DFT results

Compound & System & Method & Remark & Harmonic wavenumber (intensity-weighted mean) [cm-1] \\
\hline
Q³ α-cristobalite SiO$_{2}$(101) surface (4.9 SiOH nm⁻²) & band of the rock of CH3 bonded to N (mixed with the antisymmetric deformation of CH3 bonded to N; the highest in wavenumber of 3 such; 3 modes per cell) at the reacting site after the step Ge-O-H* + Hf(NMe2)4 → Ge-O-Hf(NMe2)3* + HNMe2 (earlier: GeCl4 binds at O-H and loses Cl as HCl, then H2O replaces the grafted group's Cl with OH, releasing HCl (three times)), 1.6 nm² cell & r2SCAN+rVV10 & such values missed their lab check in r2SCAN+rVV10; the product may have lower forms & 1274 \\